Calculations on MgNb2C in R3m, no. 160 with r²SCAN yield a V/N of 16.0 Å³ per atom.
With GGA-PBEsol, we obtain for CsMg3CdP3 in Pmm2, no. 25 a V/N of 24.7 Å³ per atom.
With HSEsol, we obtain for MoCr3Al2C2 in P3m1, no. 156 (+0.5% (10-10) biaxial strain) a density of electronic states g(E) within roughly 0.2 eV on either side of the Fermi level of 0.338 states/eV per atom, a strain energy E_s of 0.804 meV atom⁻¹ and an average in-plane stress (σ_xx + σ_yy)/2 (tensile > 0) of 2.441 GPa.
Calculations on Co2Pd3Ni3 in Pm, no. 6 with r²SCAN+rVV10 yield a total magnetic moment per atom of 0.90 μB/atom.